First-principles data

With r2SCAN, we obtain for the H_i defect in Ta (No. 136) (most favorable position, H 4-fold coordinated by Ta) a nearest H–Ta separation of 1.94 Å and a d(H–nearest ideal Ta site) of 1.89 Å.